Calculated properties

adsorbed Al(CH$_{3}$)$_{2}$ on RhAl(110) (mixed Al/Rh termination, F precoverage 11.9 nm⁻²), 1.01 nm² cell by r2SCAN+rVV10//rev-vdW-DF2 (remark: the same calculation in rev-vdW-DF2 missed its lab check on clean surfaces; the surface itself rearranges; the layer rearranges into a lower form than its reference; an adsorbed state may be short-lived; the layer has a lower arrangement that the search missed; may include a further rebuilding of the surface; it binds differently on the clean surface) → change in adsorption energy from the clean surface (positive if weaker) -1.24 eV
ligand-exchange pathway from WOF$_{4}$ + BCl$_{3}$ to WOClF$_{3}$ + BCl$_{2}$F in the gas phase by ωB97X-D3(BJ) → reaction entropy at 298 K and 1 bar 20.3 J/(mol K), zero-point contribution to the reaction enthalpy 1.3 kJ/mol
the aqueous oxidation of the Si-Sb bond of SiH2(OH)-SbH2 (a cluster model of antimony-doped silicon) by ClO⁻, 3 further explicit waters, etchant at 1 mol/L, an alternative to the lowest path found, multistep oxidation by ωB97M-V/C-PCM//B3LYP-D4 (remark: this method missed its lab check; only the oxidant's O transfer was searched, and its Cl transfer may be much faster) → Gibbs energy barrier at 25 °C (largest rise from the reactants or any minimum reached first) 33.0 kJ/mol
bare InAs(110), reaction Ti(NMe2)4 → Ti(NMe2)3* + NMe2* (dissociative adsorption), 1.57 nm² cell by r2SCAN+rVV10 (remark: the saddle covers only a later part of the step) → Ti-As distance at the transition state (a bond that the reaction forms) 2.66 Å, N-In distance at the transition state (a bond that the reaction forms) 2.14 Å, Ti-N distance at the transition state (a bond that the reaction breaks) 3.06 Å, lower bound on the transition state's imaginary frequency 35 cm-1
Ti$_{2}$AlN in P6$_{3}$/mmc, hexagonal, substitutional silver impurity at the titanium site ($\mathrm{Ag_{Ti}}$) by r²SCAN → Bader charge of Ag -1.04 e, magnetic moment of Ag 0 μB, relaxation volume 5.3 Å³, shortest Ag-Al distance 2.54 Å, shortest Ag-N distance 2.58 Å, shortest Ag-Ti distance 3.03 Å
β-Si3N4(0001) with 6.0 NH2 and 6.0 NH per nm², band of the rock of CH2 bonded to C and N (mixed with the rock of CH3 bonded to C; the lower in wavenumber of 2 such; one mode per cell) at the reacting site after the step N-Hf(NH2)(NEtMe)2* + NH3 → N-Hf(NH2)2(NEtMe)* + HNEtMe (earlier: Hf(NEtMe)4 binds at N-H and loses NEtMe as HNEtMe, then NH3 replaces the grafted group's NEtMe with NH2, releasing HNEtMe), 1.5 nm² cell by r2SCAN+rVV10 (remark: such values missed their lab check in r2SCAN+rVV10; the product may have lower forms) → harmonic wavenumber 798 cm-1, harmonic wavenumber with D in place of H 587 cm-1
monoclinic hafnium oxide, hafnium vacancy next to the oxygen vacancy ($\mathrm{V_{Hf}}$–$\mathrm{V_{O}}$), on the O site with 3 Hf neighbours at a mean 2.08 Å, net spin 0 μB at charge -2 and 1 μB at charge -3, in a metastable form at charge -2 by HISS (remark: such values missed their lab check) → relaxation energy (charge -2, from the geometry of charge -3) 1.31 eV, Huang Rhys factor (charge -2, from the geometry of charge -3) 43, effective phonon energy (charge -2, along the -2/-3 configuration coordinate) 26 meV, relaxation energy (charge -3, from the geometry of charge -2) 1.21 eV, Huang Rhys factor (charge -3, from the geometry of charge -2) 40, effective phonon energy (charge -3, along the -2/-3 configuration coordinate) 25 meV
TiSi$_{2}$ (titanium disilicide) in Cmcm, orthorhombic, vacancy-mediated migration of magnesium, on Si's site, paired with a vacancy of Si, axes a < c < b, rich limits set by the pure elements or spontaneous vacancies, ignoring other compounds by optB86b-vdW on r2SCAN geometries (remark: the same calculation in r2SCAN missed its lab check; diffusion in real samples may be far faster) → activation energy of diffusion with equilibrium vacancies (Ti-rich) 0.60 eV, activation energy of diffusion with equilibrium vacancies (Si-rich) 1.44 eV
amorphous In-Ga mixed oxide with a molar In-to-Ga ratio of 1:2, Ga atom (bonded to 4 O; to 5 O without the defect; 2.79 Å from the defect) at an O vacancy (charge 0; the missing O was bonded to 1 In and 2 Ga; nearest metals In at 1.7 Å, Ga at 1.8 Å, Ga at 2.8 Å, Ga at 3.1 Å and In at 3.3 Å) by HSE06 on r2SCAN geometries (remark: such values missed their lab check; a learned potential made the glass; includes a lasting rearrangement of the glass) → quadrupole coupling C_Q of ⁷¹Ga -33.4 MHz
N-on-O substitutional defect near the amorphous HfO$_{2}$/amorphous InGaZn$_{4}$O$_{7}$ heterointerface, 1.7 Å into the amorphous HfO2 from interface 2, at a site bonded to 3 Hf, Fermi level at the VBM of amorphous InGaZn4O7, against N2 molecules and O2 molecules by r²SCAN (remark: one site in one model; not checked against measurements) → formation energy (charge +1) 3.70 eV, formation energy (charge 0) 5.21 eV
Cl_O in amorphous In-Ga oxide (In:Ga = 1:5) by r²SCAN (remark: a learned potential made the glass; not checked against measurements; the sites that gave a value needn't be typical) → standard deviation over sites of the reaction energy of filling the O vacancy (from ½Cl2, charge +2 when empty and +1 when filled, Fermi level at the conduction band minimum) 0.71 eV
Zn4SeS3 in P-43m, Sn on S's site, an ordered alloy, in the growth that favours it most, with chemical potentials relative to the elements of 0 eV for Sn and -1.97 eV for S by r2SCAN with HSE06 band edges (remark: not checked against measurements) → formation energy with Fermi level at valence band top (charge +2) 0.56 eV, formation energy with Fermi level at valence band top (charge +1) 1.30 eV, formation energy with Fermi level at valence band top (charge 0) 2.57 eV, formation energy with Fermi level at valence band top (charge -1) 4.76 eV, formation energy with Fermi level at valence band top (charge -2) 7.55 eV, formation energy with Fermi level in mid gap 2.57 eV
decomposition of SiH$_{2}$I$_{2}$* to SiHI$_{2}$* + H* over silicon-terminated tetragonal WSi$_{2}$(112) with preadsorbed bromine (6.4 atoms/nm²), 1.24 nm² cell by RPBE//rev-vdW-DF2 (remark: the surface itself rearranges; the layer has a lower arrangement that the search missed; the layer rearranges into a higher form than its reference, and a lower one may exist; the reactant is unbound in this method, so this means little) → activation barrier from the adsorbed reactant 2.85 eV
the reaction cyclo[C(CH2CH3)CH2CH2CH2CH]* → cyclo[C(CH2CH3)CH2CH2CHCH]* + H* on Co/Si-terminated CoSi2(110) by harmonic transition-state theory on RPBE//rev-vdW-DF2 (remark: the reactant is unbound in this method, so this means little) → log10 of the forward rate constant in s⁻¹ (200 °C) 5.5, log10 of the forward rate constant in s⁻¹ (300 °C) 6.8, log10 of the forward rate constant in s⁻¹ (400 °C) 7.8
SiO$_{2}$(101) (α-cristobalite, 4.9 single silanols/nm²), band of the bend of OH bonded to Si and Y (one mode per cell) at the reacting site after the step Y-O-H* + HfCl4 → Y-O-HfCl3* + HCl (earlier: YCp3 binds at O-H and loses Cp as CpH, then H2O replaces the grafted group's Cp with OH, releasing CpH (twice)), 1.6 nm² cell by GGA-PBEsol (remark: not checked against measurements; another conformer than in r2SCAN+rVV10; one OH had gained or lost an atom beforehand, which the equation doesn't show; the product may have lower forms) → infrared intensity (per cell, field normal to the surface) 36 km/mol
GaN(0001) with three Cl for every four top Ga atoms, recoil ejection of N from the surface, kick along the outward normal to the N atom, which has 4 N-Ga bonds to the surface and lies 2.76 Å below the highest atom, 1.05 nm² cell at 0 K by r2SCAN molecular dynamics (remark: not checked against measurements) → outward kinetic energy left to the N once it has escaped (estimated after a recoil of 12.44 eV) 0.76 eV